DFT results

Calculations on the neutral V_Hf defect (site 2 of 3) in trigonal Hf3S5Se (P3m1) (36-atom cell, from the pure elements) with MACE-MPA-0+D3(BJ) (machine-learned potential) yield an E_f of 8.59 eV.

Calculations on the (1 1 0) surface plane of cubic TaOs2Al (Fm-3m) (8.7 Å film) with PBE yield a density of states within about 0.2 eV of the Fermi energy of 0.594 states/eV per atom.

Calculations on monoclinic CoNi3Ge2Si2 (Pm) with SevenNet-0 (machine-learned potential) yield a volume per atom of 12.7 Å3/atom.

Calculations on the (1 1 0) surface plane of tetragonal ordered Mg0.75Zn0.25O (P4/mmm) (10.6 Å film) with rigid-ion Morse (force field) yield a specific surface energy of 1.08 J/m^2.

As measured, Fe3O4 (Fd-3m) has an ordered moment of 4 μB (powder, for Fe, 298 K, A (tetrahedral) site, room temperature uncertain). Calculations on Fe3O4 (F-43m) with HSE06 yield a max. atomic spin moment ms of 3.826 Bohr magnetons.

With r2SCAN, we obtain for orthorhombic W2C (Pbcn) a density of states within about 0.4 eV of the Fermi energy of 0.450 states/eV per atom.

With PBE, we obtain for the (0 0 1) surface plane of rock-salt HfC (Fm-3m) (4.7 Å film) a nearest-neighbor distance averaged over all atoms of 2.220 Å, a separation of the film's two opposite outermost atomic planes of 2.249 Å and a smallest interatomic separation of 2.220 Å.

With PBEsol, we obtain for the (10-11) surface plane of rhombohedral Ag4Te3 (R-3m) (7.2 Å film) a density of states within about 0.2 eV of the Fermi energy of 0.461 states/eV per atom.